Within HSE06@PBE, GeSiO4 (space group Cmmm, orthorhombic) is found to have a calculated bandgap of 5.06 eV.

Within r2SCAN+D4, the (001) face of bcc indium metal (film 5.6 angstroms in thickness) is found to have a calculated bandgap of 0.00 eV. In the lab, bulk In (phase not stated) shows a band gap of 0 eV (a metal, no gap).

Zn6Te2S3Se (space group Pmm2, orthorhombic) was studied in PBE0@PBE, where its calculated bandgap equals 2.84 eV.

Within WC, the (0001) face of AuAg3 (space group P63/mmc, hexagonal) (film 7.2 angstroms in thickness) is found to have a calculated bandgap of 0.00 eV.

Within r²SCAN, luzonite AlGa3As4 is found to have a calculated bandgap of 1.30 eV. In experiments on Ga0.75Al0.25As (alloy, F-43m), the band gap is 1.81 eV (film, 300 K, direct, reflectivity).

beta-trisilicon tetranitride was studied in r²SCAN, where its calculated bandgap equals 4.99 eV. When Si3N4 (amorphous) is measured, the band gap is 5.0 eV (stoichiometric).

Within HSE, GeS (space group R3m) is found to have a calculated bandgap of 0.95 eV. As measured, GeS (Pnma) has a band gap of 1.65 eV.

Within HSE06@PBE, the (001) surface of rock-salt YN (space group Fm-3m) (7.3 Å film) is found to have a calculated bandgap of 1.44 eV. As measured, bulk YN (Fm-3m) has a band gap of 1.5 eV.

Within HSE06@PBE, Zn4Se3Te (space group Amm2, orthorhombic) is found to have a calculated bandgap of 1.69 eV.

Al2AsBi (space group R3m, rhombohedral) was studied in AM05, where its calculated bandgap equals 0.00 eV.

The (110) face of MgZnO2 (space group P4/mmm, tetragonal) (film 8.5 angstroms in thickness) was studied in r2SCAN+D4, where its calculated bandgap equals 1.89 eV. Experiment gives Mg0.5Zn0.5O (alloy) a band gap of 4.5 eV (film, metastable solid solution).

Within HSE06@PBE, HfSSe (space group P3m1) is found to have a calculated bandgap of 1.35 eV.